4H-SiC (P63mc), As on Si's site next to Ti on Si's site, 4H polytype, charge 0, spin 1/2, on the hexagonal site of Si and the quasi-cubic site of Si, about Cs symmetry, nucleus: Ti with 4 C at 2.01 to 2.13 Å, part of the defect and with the most spin
functional: DFT-HSE06
remark: transition-metal guests' couplings missed their lab check; the orbital term is left out, and may be large
axial ⁴⁷Ti hyperfine coupling b (A∥ = a + 2b): 12.6 MHz

SiH2I2 adsorbed on Si-terminated TaSi2(10-12) precovered with 3.9 N(CH3)2 per nm², 1.53 nm² cell
functional: rev-vdW-DF2
remark: this method missed its lab check on clean surfaces; an adsorbed state may be short-lived; it may split as it lands
adsorption energy (negative if bound): -0.39 eV

amorphous As2Se3, reaction As-Se + H2 → As-H + H-Se of one molecule with one As-Se bond, at one 2.45 Å bond picked as typical, with the attacked As bonded to 3 Se, and the leaving Se to 2 As at an angle of 85° to the bond
functional: PBE0-D3(BJ) on r2SCAN+rVV10 geometries
remark: barely checked against measurements; a learned potential made the glass; probably about 0.2 eV too low, to judge by coupled cluster on molecules
transition-state energy (relative to the free gas and the empty glass): 1.66 eV
activation barrier (from the molecule's lowest state beside the bond): 1.28 eV

amorphous HfO2 with 6.7 OH/nm², reaction O-H* + TaCl5 → O-TaCl4* + HCl (first ligand exchange), 1.19 nm² cell
functional: r2SCAN+rVV10
remark: one patch of a glass that a learned potential made; the saddle covers only a later part of the step; the saddle may be that of another motion
zero-point correction to the activation barrier (from an intermediate): -0.03 eV
zero-point correction to the transition-state energy (relative to the separated reactants): 0.02 eV

Ce in place of Hf at the 180° domain wall on (010) in polar orthorhombic (Pca21) Hf0.5Zr0.5O2, with the tetragonal pattern kept and the polar layers in register, cations ordered in planes that alternate along c, charge 0, defect at (0, 0, 0) of the non-polar parent's cell, one defect per 53 Å² of wall, wall moving with oxygen staying in its cation tetrahedron
functional: LDA on r2SCAN+rVV10 geometries
remark: not checked against measurements; the wall slides freely from some places
highest overall climb for the wall to pass the defect (easier direction): 0.475 eV
highest overall climb for the wall to pass the defect (harder direction): 0.497 eV

pristine Ru(0001), band of the C-O stretch of CO bonded to Ru (mixed with the C-O stretch of CO bonded to W; one mode per cell) at the reacting site after the step W(CO)6 → W(CO)5* + CO*, 1.0 nm² cell
functional: DFT-PBEsol
remark: such values missed their lab check in r2SCAN+rVV10; the product may have lower forms
harmonic wavenumber: 1986 cm-1

a-InZnO (In:Zn = 1:1), In atom (bonded to 6 O; 2.51 Å from the defect) at an O vacancy with one H 4.1 Å away (charge -1; as H on metal; the missing O was bonded to 2 In and 2 Zn; the metals nearest to the vacant site are Zn at 1.6 Å, In at 1.8 Å, In at 2.5 Å, In at 3.1 Å and Zn at 3.3 Å)
functional: DFT-r2SCAN
remark: such values missed their lab check, which had only other elements; a learned potential made the glass; metals trap two of the electrons, and in HSE06 such forms are almost never as stable as charge +1
quadrupole coupling C_Q of ¹¹⁵In: 118 MHz
field-gradient asymmetry η: 0.31

hydroxylated wz-ZnO(0001) (5.6 μ-OH nm⁻²), surface Zn atom (bonded to 4 O; 1.3 Å below the adsorbate-free surface's top heavy atom; one of 2 alike) beside the adsorbed product of the step O-ZnMe* + H2O → O-Zn(OH)* + CH4 (earlier: ZnMe2 binds at O-H and loses Me as CH4), coverage 0.92 per nm²
functional: r2SCAN+rVV10
remark: the slab has an unscreened polarization field; the product may have lower forms
shortest bond length Zn-O: 1.98 Å
longest bond length Zn-O: 2.03 Å

wet-etch reaction in which aqueous NH2O⁻ breaks the Ge-Ge bond of germanium modeled as a GeH(GeH3)(OH)-GeH3 cluster, 3 further explicit waters, etchant at 1 mol/L, associative path
functional: ωB97M-V/C-PCM//B3LYP-D4
remark: this method missed its lab check
Gibbs energy of the reactant complex relative to the separated reactants (25 °C): -4.0 kJ/mol
Gibbs energy of the first intermediate relative to the separated reactants (adduct, 25 °C): 4.4 kJ/mol
Gibbs energy of the second intermediate relative to the separated reactants (with the bond broken and a new group on the center, 25 °C): 38.2 kJ/mol
Gibbs energy of the third transition state relative to the separated reactants (H transfer, 25 °C): 60.8 kJ/mol
Gibbs energy of the product complex relative to the separated reactants (25 °C): 6.3 kJ/mol

beta-Si3N4 (0001) surface, 6.0 NH2/nm² + 6.0 NH/nm², reaction N-H* + HfI4 → N-HfI3* + HI (first ligand exchange), 1.50 nm² cell
functional: transition-state theory on r2SCAN+rVV10
remark: this method missed its lab check on barriers; a lower path may exist; the products lie above the transition state
log10 of the rate constant of crossing the barrier in s⁻¹ (from the adsorbed state, 100 °C): 6.0
log10 of the rate constant of crossing the barrier in s⁻¹ (from the adsorbed state, 200 °C): 7.3
log10 of the rate constant of crossing the barrier in s⁻¹ (from the adsorbed state, 300 °C): 8.2
log10 of the rate constant of crossing the barrier in s⁻¹ (from the adsorbed state, 400 °C): 8.8

Al7BN8 (Cm), substitutional silicon impurity at the nitrogen site, an ordered alloy, on the 2a site with 1 B + 3 Al neighbours at a mean 1.83 Å
functional: DFT-r2SCAN
local moment on the Si atom (charge 0, in its PAW sphere): 0.23 μB

interstitial O near the HfO2/GaN(0001) interface, 3.3 Å into the GaN from interface 1, the Ga face, (0001), of GaN against HfO2, bonded to 4 Ga at charge +2, bonded to 2 Ga + 1 N at charge 0
functional: DFT-r2SCAN
remark: one site in one model; includes a wider rearrangement of the stack; the defect moves or rebonds away from this site; the same calculation in HSE06 missed its lab check
effective correlation energy U (charge +1): 0.03 eV